Simulation summary

Crystal	Space group	Method	Result
tetragonal ordered MgSe0.5Te0.5	P4/mmm, #123	SevenNet-0 (machine-learned potential)	Voigt–Reuss–Hill shear modulus 28.43 GPa; VRH-averaged elastic modulus E 72.36 GPa; C11 94.33 GPa; C12 37.60 GPa; C13 29.78 GPa; C33 94.42 GPa
Ta7Ni6	R-3m	EAM (force field)	Voigt–Reuss–Hill shear modulus 40.76 GPa; VRH-averaged elastic modulus E 112.1 GPa; C11 233.2 GPa; C12 123.3 GPa; C13 96.77 GPa; C33 245.3 GPa
monoclinic Ni5CoRh4	C2/m, #12	PET-OMat-S (machine-learned potential)	Voigt–Reuss–Hill shear modulus 94.13 GPa; VRH-averaged elastic modulus E 241.6 GPa; Hill-averaged Poisson ratio 0.283; longitudinal sound velocity vl (polycrystalline) 5.483 km s⁻¹; transverse elastic wave velocity in the polycrystal 3.014 km s⁻¹; Debye temperature derived from elastic moduli 434.0 K
CoCuAu4Sn8	P-1	SevenNet-0 (machine-learned potential)	Voigt–Reuss–Hill shear modulus 12.34 GPa; VRH-averaged elastic modulus E 34.82 GPa; highest Γ-point phonon frequency of the simulation cell 173.2 cm^-1; excess enthalpy over a mechanical mixture of C2/m CoAu2Sn4 and C2/m CuAu2Sn4 -1.660 meV atom⁻¹; Hill-averaged Poisson ratio 0.411; longitudinal sound velocity vl (polycrystalline) 2.910 km s⁻¹
monoclinic ordered AlAs0.75Sb0.25	Cm, #8	PET-OMAD-S+D3(BJ) (machine-learned potential)	Voigt–Reuss–Hill shear modulus 32.79 GPa; VRH-averaged elastic modulus E 84.62 GPa; Hill-averaged Poisson ratio 0.290; empirically predicted hardness HV 4.952 GPa
monoclinic Sn2AgYS4	P2/m, #10	PBEsol	Voigt–Reuss–Hill shear modulus 26.46 GPa; VRH-averaged elastic modulus E 70.51 GPa; Hill-averaged Poisson ratio 0.332; longitudinal sound velocity vl (polycrystalline) 4.476 km s⁻¹; transverse elastic wave velocity in the polycrystal 2.244 km s⁻¹; Debye temperature derived from elastic moduli 266.6 K
NiTiGe half-Heusler	-	HSE06	Voigt–Reuss–Hill shear modulus 94.85 GPa; VRH-averaged elastic modulus E 238.6 GPa; C11 270.0 GPa; C12 111.5 GPa; C44 107.0 GPa; Hill-averaged Poisson ratio 0.258
orthorhombic Hg3BeTe4	Amm2, #38	PBEsol	Voigt–Reuss–Hill shear modulus 16.32 GPa; VRH-averaged elastic modulus E 43.60 GPa; Hill-averaged Poisson ratio 0.336; longitudinal sound velocity vl (polycrystalline) 2.977 km s⁻¹; transverse elastic wave velocity in the polycrystal 1.479 km s⁻¹; Debye temperature derived from elastic moduli 157.0 K